Task: estimate the r2SCAN+rVV10 and HSE06 result for triclinic SnAuF$_6$ in P$\bar{1}$, #2.
Answer: position of the strongest infrared absorption band 521 cm⁻¹, infrared intensity I$_{IR}$ of the strongest IR-active phonon 554 km/mol, combined IR intensity of all vibrational modes 1915 km/mol and highest polar LO phonon frequency 661 cm⁻¹

Task: estimate the r2SCAN+U and HSE06 result for monoclinic MnZnF$_5$ in C2/c, #15.
Answer: position of the strongest infrared absorption band 602 cm⁻¹, infrared intensity I$_{IR}$ of the strongest IR-active phonon 698 km/mol, combined IR intensity of all vibrational modes 2147 km/mol and highest polar LO phonon frequency 732 cm⁻¹

Task: estimate the r2SCAN+U and HSE06 result for SmCrO4 in I4122.
Answer: position of the strongest infrared absorption band 747 cm⁻¹, infrared intensity I$_{IR}$ of the strongest IR-active phonon 2123 km/mol, combined IR intensity of all vibrational modes 5849 km/mol and highest polar LO phonon frequency 943 cm⁻¹

Q: What does DFT-r2SCAN give for monoclinic BiLuO$_4$ in P2$_1$/c, #14?
A: The position of the strongest infrared absorption band is 416 cm⁻¹, the infrared intensity I$_{IR}$ of the strongest IR-active phonon is 697 km/mol, the combined IR intensity of all vibrational modes is 4599 km/mol and the highest polar LO phonon frequency is 679 cm⁻¹.